First-principles data

Within DD-PBE0 on HSE06 geometries, a Mg–Ga defect pair (Mg_Ga–Ga_i) in monoclinic Ga2O3 (charge +1, spin 1/2, on the Ga site with 6 O at a mean 2.00 Å, about C1 symmetry, nucleus: O with 3 Ga at 1.82 to 1.84 Å, 1.82 Å from the atom with the most spin) (remark: this charge is never the stable one) is found to have an isotropic ¹⁷O hyperfine coupling a of -88.5 MHz, an axial ¹⁷O hyperfine coupling b (A∥ = a + 2b) of -8.09 MHz, a quadrupole coupling eQVzz/h of ¹⁷O of 6.19 MHz and a net spin on the atom (in its Voronoi cell) of 0.057 electrons.